Simulation summary

* orthorhombic CePtSi2 [Cmcm]: r2SCAN enthalpy of formation -1.07 eV atom⁻¹
* monoclinic Sc6GaTe3S2 (10-1) [C2/m]: r²SCAN+rVV10 vacuum work function 3.51 eV